DFT results

Calculations on As2 O7 V1 [P21] (at 300 K) with r2SCAN+U yield a lattice contribution to the thermal conductivity along a within one grain of size 100 nm of 2.9 W/m-K, a single-grain lattice thermal conductivity κl (b axis, 100 nm grain) of 2.0 W/m-K and a c-axis κph within one 100 nm crystallite of 2.2 W/m-K.